The (001) surface of δ′-Ti2N [I41/amd] (6.6 Å film) was studied in SevenNet-l3i5 (machine-learned potential), where its surface energy γ equals 1.64 J m-2.

Within revPBE, Zr substituting for Hf (Zr_Hf) (next to 5 S and 1 Se) in a sheet of Hf3S4Se2 (1 out of 9) is found to have an ionization potential of 5.75 eV.

NiPdGeSi [P21, no. 4] was studied in r²SCAN, where its mean atomic volume equals 14.2 Å³/atom.

Within GGA-PBE, a neutral O vacancy (next to 2 Ir) in Ba2IrO4 [I4/mmm] (35-atom cell) is found to have an average DOS within approximately ±0.4 eV of the Fermi level of 0.536 states/eV per atom.

MoWTaN3 [Pmn21, no. 31] was studied in GGA-PBEsol, where its unit-cell parameter a equals 2.877 angstrom, its unit cell dimension b equals 8.550 angstrom and its c lattice constant equals 4.991 angstrom.

Within HSE06@PBE, Mg2PBr [R3m, no. 160] is found to have a calculated lowest direct bandgap of 1.200 eV.

Within PET-OMat-S+D3(BJ) (machine-learned potential), a 2D sheet of MoW2S6 [Cm, no. 8] (1 layer thick) is found to have a cleaving energy of 0.50 J m-2.

A 2D sheet of CuSnO2 [P4mm, no. 99] (layer count 4) was studied in rVV10 (remark: doubtful: the k-mesh, or the interpolation on it, may be too coarse), where its E_vac − EF equals 4.96 eV.

Within r²SCAN, a neutral Hf vacancy in HfZrTi2N4 [C2/m] (32-atom cell) is found to have an average DOS within approximately ±0.4 eV of the Fermi level of 0.313 states/eV per atom.

In experiments on GaSb (F-43m), the bulk modulus is 56.4 GPa (single crystal, 298 K, from single-crystal elastic constants). Within GGA-PBE, zinc-blende gallium(III) antimonide [F-43m, no. 216] is found to have an incompressibility of 46 GPa.

Au substituting for Ru (Au_Ru) in Ru2LaSi2 [I4/mmm, no. 139] (1 out of 10) was studied in PET-OMAD-S (machine-learned potential), where its substitution energy E_sub equals 0.33 eV.

BiPb [P21/m, no. 11] was studied in GGA-PBEsol, where its unit-cell parameter a equals 3.390 angstrom, its unit cell dimension b equals 4.525 angstrom, its c lattice constant equals 8.256 angstrom, its ρ_calc equals 11.07 g cm⁻³, its mean nearest-neighbour distance equals 3.289 angstrom and its lattice parameter β (conventional cell) equals 99.81 °.

A sheet of Hf2S2TeSe was studied in GGA-PBE, where its enthalpy of mixing from the two-dimensional end members HfSSe and HfSTe of the same structure type equals 3.404 meV/atom.

Within PET-OMAD-S (machine-learned potential), a (11-20)-oriented AlInScN3 surface [P3m1, no. 156] (7.8 Å slab) is found to have a surface energy γ of 2.22 J m-2.

Cu2AuAsSe2S2 [Cmm2, no. 35] was studied in DFT-LDA, where its calculated band gap equals 0.00 eV.

Au substituting for Ga (Au_Ga) in Al2GaSrSi [P-3m1, no. 164] (1 out of 8) was studied in r²SCAN, where its average DOS within approximately ±0.4 eV of the Fermi level equals 0.307 states/eV per atom.